Computed values

At the r²SCAN+U+rVV10 level, MoS2O8 (space group No. 2) shows a molecular-field ordering temperature of 55 K, a Weiss temperature θ_W of 55 K, a total magnon bandwidth W_mag of 29 meV, a spin-wave stiffness of 7.4 meV Å² and an exchange constant A of 0.04 pJ/m.